Computed values

According to r2SCAN meta-GGA, yttrium oxyselenide [No. 139] has a volume of 18 Å³/atom.
At the Boltzmann equation in r2SCAN level, HgAg2SiTe4 [No. 82] (temperature: 300) shows a mean lattice thermal conductivity at 300 K by the Boltzmann equation in r2SCAN of 0.49 W/(m K), a lattice thermal conductivity in its worst direction at 300 K by the Boltzmann equation in r2SCAN of 0.47 W/(m K), a ratio of the best direction's lattice thermal conductivity to the worst's at 300 K by the Boltzmann equation in r2SCAN of 1.08, a mean width of the phonons, as a share of their frequency, at 300 K by the Boltzmann equation in r2SCAN of 7.02 % and a share of the lattice thermal conductivity that is tunnelling between modes at 300 K by the Boltzmann equation in r2SCAN of 19.91 %.
According to r2SCAN+D4, Te2SO7 [No. 31] has a density of 4.61 g/cm³ and an energy above competing phases of -47 meV/atom. Measurements on it find a density of 4.61 g/cm³ (calculated from X-ray cell).
According to r2SCAN meta-GGA, the (111) surface of PdCa2Na7 [No. 63] has a surface energy of 0.3 J/m2.
At the r2SCAN, for the best-conducting or the mean polarisation level, Sc4BaO6 [No. 63] shows an energy of the lowest plasmon for the best-conducting or the mean polarisation of 2.18 eV.
According to r2SCAN meta-GGA, WDy6O12 [No. 14] has a bulk modulus of 153 GPa.
At the r2SCAN+rVV10 level, W8Al7CoY8O48 [No. 1] shows a volume of 11 Å³/atom.
At the a learned potential, quasi-harmonic to first order, on a structure that the potential relaxed and DFT didn't level, Al6Ta7Ti2 [No. 65] shows a mean linear thermal expansion at 300 K by a learned potential of 8.4 10⁻⁶/K, a mean linear thermal expansion from 300 to 1000 K by a learned potential of 8.8 10⁻⁶/K, a mean Grüneisen parameter at 300 K by a learned potential of 1.71, a thermal pressure coefficient at 300 K by a learned potential of 3.86 MPa/K, a thermal expansion along a at 300 K by a learned potential of 7.9 10⁻⁶/K and a thermal expansion along b at 300 K by a learned potential of 6.4 10⁻⁶/K.
At the Boltzmann equation in r2SCAN+D4 level, Ge5Si7As2 [P3m1] (temperature: 300) shows a mean lattice thermal conductivity at 300 K by the Boltzmann equation in r2SCAN of 45.94 W/(m K), a lattice thermal conductivity in r2SCAN with dispersion forces at 300 K in the worst direction of 3.75 W/(m K), a ratio of the best direction's lattice thermal conductivity to the worst's at 300 K by the Boltzmann equation in r2SCAN of 17.86, a mean width of the phonons, as a share of their frequency, in r2SCAN with dispersion forces at 300 K of 0.3 % and a share of the lattice thermal conductivity that is tunnelling between modes at 300 K by the Boltzmann equation in r2SCAN of 0.16 %.
According to r2SCAN meta-GGA, Eu3Ag2In9 [Immm] (remark: the magnetic order is undecided) has a magnetic moment of 0.0 μB/atom.
According to r2SCAN+U, MnBi2O4 [No. 14] has a formation energy of -1.5 eV/atom.
According to r2SCAN+rVV10, the (100) surface of Nb2Hf2Ba3KO12 [No. 123] has a surface energy of 1.3 J/m2.
According to HSE06 hybrid DFT, Al4MnAs4Se [No. 160] has a formation energy of -0.7 eV/atom.
At the HSE06 hybrid DFT level, GaHfNbO6 [Pc] shows a calculated band gap of 4.6 eV.
At the r2SCAN meta-GGA level, the (111) surface of TbY3O6 [Ia-3] shows a surface energy of 1.1 J/m2.
According to r2SCAN+rVV10, InAlTe2IBr [P3m1] has a bulk modulus of 20 GPa.
At the HSE06 hybrid DFT level, HfOs2Si [No. 225] shows a calculated band gap of 1.1 eV.
At the r2SCAN+rVV10 level, PdCuCl4 [No. 55] shows a magnetic moment of 0.0 μB/atom.
According to r2SCANh, NaLiMgO4 [No. 74] has an electronic permittivity of 2.47, a lowest optical vibration at Γ of -211 cm⁻¹ and a highest vibration at Γ, with the longitudinal shift of 896 cm⁻¹.
At the strained cells' levels (r2SCAN, without spin-orbit coupling) level, BiCuSe2 [Pnma] (temperature: 600, bands: hse06, carriers: electrons, doping: 19) shows an electrons' deformation potential of 1.9 eV.
According to r2SCAN meta-GGA, K2Au3 [Immm] has a bulk modulus of 40 GPa.
At the strained cells' levels (r2SCAN, without spin-orbit coupling) level, ZrCoBi [F-43m] (temperature: 900, bands: hse06, carriers: holes, doping: 19) shows a holes' deformation potential of 1.4 eV.
At the r2SCAN meta-GGA level, Pb3GeS4 [No. 6] shows a formation energy of -0.5 eV/atom.
At the r2SCAN meta-GGA level, the (110) surface of AlMn2Na5F12 [No. 2] shows a surface energy of 0.5 J/m2.